First-principles data

With DFT-PBE, we obtain for Cd3CoS4 (Amm2, #38) a maximum local spin moment of 2.341 μ_B.